According to GGA-PBEsol, SnAl2Fe3 in P-3m1 has an elastic constant C13 of 104.6 GPa, an elastic constant C33 of 350.1 GPa, an elastic constant C44 of 94.03 GPa, a max. atomic spin moment m_s of 0.449 μB, a Poisson's ratio (Hill) of 0.268 and a speed of sound (longitudinal, polycrystalline) of 6.568 km s⁻¹.
According to GGA-PBEsol, ZrAl2PbO6 in P-3m1 has an elastic constant C13 of 141.5 GPa, an elastic constant C33 of 321.0 GPa, an elastic constant C44 of 79.66 GPa, a Poisson's ratio (Hill) of 0.337, a speed of sound (longitudinal, polycrystalline) of 6.279 km s⁻¹ and a polycrystalline shear wave velocity of 3.114 km s⁻¹.
According to GGA-PBEsol, Li2CaOTe in P4/mmm has an elastic constant C13 of 23.95 GPa, an elastic constant C33 of 142.5 GPa, an elastic constant C44 of 39.84 GPa, a Poisson's ratio (Hill) of 0.215, a speed of sound (longitudinal, polycrystalline) of 5.331 km s⁻¹ and a polycrystalline shear wave velocity of 3.212 km s⁻¹.
At the LDA level, Al2CuAsTe2 in I-4m2 shows an elastic constant C13 of 54.40 GPa, an elastic constant C33 of 93.93 GPa, an elastic constant C44 of 38.97 GPa, a Poisson's ratio (Hill) of 0.307, a speed of sound (longitudinal, polycrystalline) of 4.672 km s⁻¹ and a polycrystalline shear wave velocity of 2.464 km s⁻¹.
According to GGA-PBEsol, ordered ScSb0.5As0.5 in R-3m has an elastic constant C13 of 62.85 GPa, an elastic constant C33 of 122.9 GPa, an elastic constant C44 of 64.33 GPa, a Poisson's ratio (Hill) of 0.269, a speed of sound (longitudinal, polycrystalline) of 5.111 km s⁻¹ and a polycrystalline shear wave velocity of 2.872 km s⁻¹.
According to GGA-PBEsol, Al3Ga3InN7 in R3m has an elastic constant C13 of 87.12 GPa, an elastic constant C33 of 393.1 GPa, an elastic constant C44 of 79.32 GPa, a Poisson's ratio (Hill) of 0.276, a H_V (empirical estimate) of 14.53 GPa and a speed of sound (longitudinal, polycrystalline) of 7.753 km s⁻¹.
According to GGA-PBEsol, Li3FrS2 in P-3m1 has an elastic constant C13 of 6.60 GPa, an elastic constant C33 of 8.04 GPa, an elastic constant C44 of 6.17 GPa, a Poisson's ratio (Hill) of 0.290, a speed of sound (longitudinal, polycrystalline) of 2.290 km s⁻¹ and a polycrystalline shear wave velocity of 1.246 km s⁻¹.
According to GGA-PBEsol, VTa5Pt2 in P-4m2 has an elastic constant C13 of 130.1 GPa, an elastic constant C33 of 457.1 GPa, an elastic constant C44 of 82.76 GPa, a max. atomic spin moment m_s of 0.419 μB, a Poisson's ratio (Hill) of 0.308 and a speed of sound (longitudinal, polycrystalline) of 4.725 km s⁻¹.
According to GGA-PBEsol, NbTiC2 in R3m has an elastic constant C13 of 150.9 GPa, an elastic constant C33 of 616.9 GPa, an elastic constant C44 of 130.2 GPa, a Poisson's ratio (Hill) of 0.260, a speed of sound (longitudinal, polycrystalline) of 8.728 km s⁻¹ and a polycrystalline shear wave velocity of 4.968 km s⁻¹.
At the GGA-PBEsol level, PdLaP in P-6m2 shows an elastic constant C13 of 64.56 GPa, an elastic constant C33 of 155.2 GPa, an elastic constant C44 of 43.67 GPa, a ħω_p (directional average) of 2.462 eV, a basal-plane Drude plasma energy ħω_p of 2.618 eV and a c-axis Drude plasma frequency of 2.115 eV.
At the GGA-PBEsol level, Li2AgBiS4 in I-42m shows an elastic constant C13 of 31.53 GPa, an elastic constant C33 of 39.26 GPa, an elastic constant C44 of 15.06 GPa, a Poisson's ratio (Hill) of 0.366, a speed of sound (longitudinal, polycrystalline) of 3.519 km s⁻¹ and a polycrystalline shear wave velocity of 1.620 km s⁻¹.
According to r²SCAN, In4C2SSe in I-4 has an elastic constant C13 of 67.64 GPa, an elastic constant C33 of 111.0 GPa, an elastic constant C44 of 54.54 GPa, a Poisson's ratio (Hill) of 0.300, a speed of sound (longitudinal, polycrystalline) of 4.834 km s⁻¹ and a polycrystalline shear wave velocity of 2.584 km s⁻¹.
At the GGA-PBEsol level, CuCaBaGe in R3m shows an elastic constant C13 of 9.31 GPa, an elastic constant C33 of 28.23 GPa, an elastic constant C44 of 2.87 GPa, a ħω_p (directional average) of 2.662 eV, a basal-plane Drude plasma energy ħω_p of 3.034 eV and a c-axis Drude plasma frequency of 1.687 eV.
According to GGA-PBEsol, VSnAsO6 in P312 (remark: not the ground state) has an elastic constant C13 of 94.04 GPa, an elastic constant C33 of 179.7 GPa, an elastic constant C44 of 104.6 GPa, a max. atomic spin moment m_s of 1.219 μB, a Poisson's ratio (Hill) of 0.252 and a speed of sound (longitudinal, polycrystalline) of 6.868 km s⁻¹.
According to GGA-PBEsol, In2AgLiTe4 in I-4 has an elastic constant C13 of 28.59 GPa, an elastic constant C33 of 44.90 GPa, an elastic constant C44 of 16.55 GPa, a Poisson's ratio (Hill) of 0.338, a speed of sound (longitudinal, polycrystalline) of 3.021 km s⁻¹ and a polycrystalline shear wave velocity of 1.496 km s⁻¹.
According to HSE, VNbN2 in P3m1 has an elastic constant C13 of 214.5 GPa, an elastic constant C33 of 538.4 GPa, an elastic constant C44 of 42.87 GPa, a Poisson's ratio (Hill) of 0.394, a speed of sound (longitudinal, polycrystalline) of 7.409 km s⁻¹ and a polycrystalline shear wave velocity of 3.096 km s⁻¹.
According to GGA-PBEsol, In3GaAl2P6 in P3m1 has an elastic constant C13 of 39.58 GPa, an elastic constant C33 of 155.8 GPa, an elastic constant C44 of 30.61 GPa, a Poisson's ratio (Hill) of 0.285, a H_V (empirical estimate) of 5.684 GPa and a speed of sound (longitudinal, polycrystalline) of 5.613 km s⁻¹.
According to HSE, AlRhIrTi in I-4m2 has an elastic constant C13 of 166.1 GPa, an elastic constant C33 of 388.6 GPa, an elastic constant C44 of 131.7 GPa, a Poisson's ratio (Hill) of 0.269, a speed of sound (longitudinal, polycrystalline) of 6.157 km s⁻¹ and a polycrystalline shear wave velocity of 3.462 km s⁻¹.
According to HSE, CuAgLa2 in P4/mmm has an elastic constant C13 of 38.59 GPa, an elastic constant C33 of 68.37 GPa, an elastic constant C44 of 22.27 GPa, a Poisson's ratio (Hill) of 0.314, a speed of sound (longitudinal, polycrystalline) of 3.358 km s⁻¹ and a polycrystalline shear wave velocity of 1.749 km s⁻¹.
According to HSE, AlGaNiCu in P4mm has an elastic constant C13 of 122.5 GPa, an elastic constant C33 of 175.2 GPa, an elastic constant C44 of 91.67 GPa, a Poisson's ratio (Hill) of 0.334, a speed of sound (longitudinal, polycrystalline) of 5.372 km s⁻¹ and a polycrystalline shear wave velocity of 2.685 km s⁻¹.
According to LDA, Ga2ZrMg in P4/mmm has an elastic constant C13 of 66.40 GPa, an elastic constant C33 of 195.6 GPa, an elastic constant C44 of 71.34 GPa, a Poisson's ratio (Hill) of 0.225, a speed of sound (longitudinal, polycrystalline) of 5.543 km s⁻¹ and a polycrystalline shear wave velocity of 3.304 km s⁻¹.
According to HSE, CaPd2Sn in P4/mmm has an elastic constant C13 of 70.58 GPa, an elastic constant C33 of 110.1 GPa, an elastic constant C44 of 18.82 GPa, a Poisson's ratio (Hill) of 0.371, a speed of sound (longitudinal, polycrystalline) of 3.894 km s⁻¹ and a polycrystalline shear wave velocity of 1.765 km s⁻¹.
According to rVV10, Hf2SnSSe5 in P3m1 has an elastic constant C13 of 12.11 GPa, an elastic constant C33 of 39.29 GPa, an elastic constant C44 of 8.50 GPa and a Poisson's ratio (Hill) of 0.257.
According to r²SCAN, TiRh2Sn in I4/mmm has an elastic constant C13 of 162.4 GPa, an elastic constant C33 of 304.2 GPa, an elastic constant C44 of 82.07 GPa, a ħω_p (directional average) of 2.570 eV, a basal-plane Drude plasma energy ħω_p of 1.749 eV and a c-axis Drude plasma frequency of 3.701 eV.
According to GGA-PBEsol, ordered W0.5Mo0.5Rh in P4/mmm has an elastic constant C13 of 204.8 GPa, an elastic constant C33 of 518.0 GPa, an elastic constant C44 of 206.4 GPa, a ħω_p (directional average) of 7.247 eV, a basal-plane Drude plasma energy ħω_p of 7.526 eV and a c-axis Drude plasma frequency of 6.652 eV.
At the HSE level, NbAu in P4/mmm shows an elastic constant C13 of 155.1 GPa, an elastic constant C33 of 296.6 GPa, an elastic constant C44 of 122.8 GPa, a Poisson's ratio (Hill) of 0.322, a speed of sound (longitudinal, polycrystalline) of 4.639 km s⁻¹ and a polycrystalline shear wave velocity of 2.377 km s⁻¹.
At the HSE level, ordered Mg0.5Zn0.5Sr in P4/mmm shows an elastic constant C13 of 18.24 GPa, an elastic constant C33 of 26.70 GPa, an elastic constant C44 of 21.04 GPa, a Poisson's ratio (Hill) of 0.265, a speed of sound (longitudinal, polycrystalline) of 3.412 km s⁻¹ and a polycrystalline shear wave velocity of 1.931 km s⁻¹.
At the GGA-PBEsol level, CsLaO2 in R-3m shows an elastic constant C13 of 34.24 GPa, an elastic constant C33 of 110.7 GPa, an elastic constant C44 of 20.41 GPa, a Poisson's ratio (Hill) of 0.296, a speed of sound (longitudinal, polycrystalline) of 4.388 km s⁻¹ and a polycrystalline shear wave velocity of 2.362 km s⁻¹.
According to HSE, LaPt2Al in R-3m has an elastic constant C13 of 80.04 GPa, an elastic constant C33 of 132.1 GPa, an elastic constant C44 of 29.80 GPa, a Poisson's ratio (Hill) of 0.347, a speed of sound (longitudinal, polycrystalline) of 3.771 km s⁻¹ and a polycrystalline shear wave velocity of 1.827 km s⁻¹.
At the GGA-PBEsol level, BaLaIr in P3m1 shows an elastic constant C13 of 11.60 GPa, an elastic constant C33 of 22.68 GPa, an elastic constant C44 of 4.99 GPa, a ħω_p (directional average) of 2.574 eV, a basal-plane Drude plasma energy ħω_p of 2.787 eV and a c-axis Drude plasma frequency of 2.083 eV.
At the LDA level, TePBr in P3m1 shows an elastic constant C13 of 19.58 GPa, an elastic constant C33 of 43.16 GPa, an elastic constant C44 of 17.95 GPa and a Poisson's ratio (Hill) of 0.243.
At the rVV10 level, SnAcMgBr in R-3m shows an elastic constant C13 of 29.40 GPa, an elastic constant C33 of 35.64 GPa, an elastic constant C44 of 24.22 GPa and a Poisson's ratio (Hill) of 0.283.